Relaxed structures from a DFT study of the gas-phase protolysis Cu(acac)2 + CH3CH(CH3)OH → Cu(CH3CH(CH3)O)(acac) + Hacac; Hacac: acetylacetone (enol), acac: acetylacetonate

They can include metastable forms and fragments. Learned potentials proposed many of the starting structures.

A free molecule (8 C, 1 Cu, 14 H and 3 O atoms, doublet), relaxed in ωB97X-D3(BJ):
26
pbc="F F F"
Cu -0.648 -0.713 0.678
C 0.915 -2.885 -0.866
H 1.673 -3.5 -1.378
H -0.082 -3.268 -1.138
H 1.01 -1.851 -1.244
C 1.099 -2.909 0.651
H 1.035 -3.96 0.996
C 2.458 -2.346 1.069
H 3.283 -2.918 0.614
H 2.565 -2.384 2.163
H 2.542 -1.294 0.751
O 0.076 -2.201 1.313
C 1.248 2.964 -0.004
H 1.699 3.082 0.993
H 2.039 2.599 -0.678
H 0.881 3.935 -0.36
C 0.157 1.924 0.075
O 0.535 0.781 0.485
C -1.158 2.269 -0.294
H -1.338 3.292 -0.626
C -2.254 1.391 -0.265
C -3.617 1.882 -0.683
H -3.984 1.256 -1.511
H -3.609 2.935 -0.994
H -4.316 1.752 0.158
O -2.209 0.168 0.094

The reactants' complex (13 C, 1 Cu, 22 H and 5 O atoms, doublet), relaxed in ωB97X-D3(BJ):
41
pbc="F F F"
Cu -0.469 0.616 0.368
C 0.896 -0.935 4.08
H 1.954 -1.082 3.81
H 0.831 0.016 4.631
H 0.568 -1.76 4.727
C 0.079 -0.826 2.813
O 0.408 0.125 2.04
C -0.949 -1.755 2.572
H -1.138 -2.52 3.325
C -1.73 -1.767 1.401
C -2.783 -2.837 1.221
H -2.862 -3.504 2.09
H -2.536 -3.429 0.326
H -3.754 -2.355 1.034
O -1.622 -0.951 0.436
C -1.781 2.135 -3.337
H -2.869 2.108 -3.167
H -1.518 1.231 -3.907
H -1.523 3.027 -3.923
C -1.074 2.09 -2.001
O -1.352 1.081 -1.284
C -0.198 3.131 -1.647
H -0.056 3.946 -2.358
C 0.47 3.206 -0.413
C 1.335 4.409 -0.11
H 0.959 4.897 0.802
H 1.353 5.135 -0.933
H 2.36 4.068 0.102
O 0.415 2.338 0.512
C 1.705 -2.412 -0.12
H 0.736 -2.399 0.4
H 1.88 -3.426 -0.514
H 2.495 -2.201 0.621
C 1.726 -1.389 -1.249
H 2.708 -1.432 -1.758
C 0.624 -1.613 -2.272
H 0.663 -0.837 -3.05
H -0.363 -1.562 -1.786
H 0.739 -2.598 -2.751
O 1.544 -0.057 -0.743
H 2.131 0.086 0.01
